Calculations on gaseous RhOBr2⁺ (triplet, cation of: dibromooxorhodium) with PBE0-D3(BJ)//ωB97X-D3(BJ) yield an electronic spin-state splitting E_quintet − E_triplet of 1.08 eV.